* D022 Al3V, Ag incorporated on the Al sublattice (Ag(Al)) (site 1 of 2), 1 in 27: DFT (PBEsol) density of states within about 0.4 eV of the Fermi level 0.391 states/eV per atom
* CuAuSn in I4/mmm, In substituting for Au, 1 in 10: AM05 density of states within about 0.4 eV of the Fermi level 0.318 states/eV per atom
* CsKS (100) in P4/nmm, no. 129, 15.1 Å film: HSE06 hybrid DFT computed band gap 2.5 eV
* AuPdSb2 (10-10) in P-3m1, no. 164, 3.7 Å film: r2SCAN meta-GGA density of states within about 0.2 eV of the Fermi level 0.225 states/eV per atom